First-principles data

low-cristobalite SiO₂(101) (single-silanol coverage: 4.9 nm⁻²), band of the symmetric N-C stretch of CH3 bonded to N (3 modes per cell) at the reacting site after the step Zn-O-H* + Hf(NMe2)4 → Zn-O-Hf(NMe2)3* + HNMe2 (earlier: ZnMe2 binds at O-H and loses Me as CH4, then H2O replaces the grafted group's Me with OH, releasing CH4), 1.6 nm² per periodic cell | rev-vdW-DF2 (remark: the product may have lower forms) | mean length of the stretching bonds: 1.462 Å